Calculated properties

ordered AcOBr0.5Cl0.5 (space group P4mm) by LDA -> energy of mixing from AcOCl and AcOBr in the P4/nmm structure 6.061 meV/atom